Computed values

ordered PtGe<sub>0.5</sub>Si<sub>0.5</sub> [Pmn2<sub>1</sub>], (100)-oriented surface, 9.1 Å thick film by PBE → average nearest-neighbor distance 2.434 angstrom, separation of the film's two opposite outermost atomic planes 7.709 angstrom, minimum nearest-neighbour distance 2.354 angstrom
W<sub>3</sub>GeSi<sub>5</sub> [Fmm2], (010)-oriented surface, 20.5 Å thick film by PBEsol → average nearest-neighbor distance 2.561 angstrom, separation of the film's two opposite outermost atomic planes 18.42 angstrom, minimum nearest-neighbour distance 2.498 angstrom
YScAl2N4 [R-3m], (11-20) surface, 4.7 Å film by PBEsol → average nearest-neighbor distance 2.030 angstrom, separation of the film's two opposite outermost atomic planes 3.470 angstrom, minimum nearest-neighbour distance 1.908 angstrom
ordered GaP<sub>0.4</sub>As<sub>0.6</sub> [Cm], (010)-oriented surface, 7.9 Å thick film by PBEsol → average nearest-neighbor distance 2.374 angstrom, separation of the film's two opposite outermost atomic planes 6.532 angstrom, minimum nearest-neighbour distance 2.325 angstrom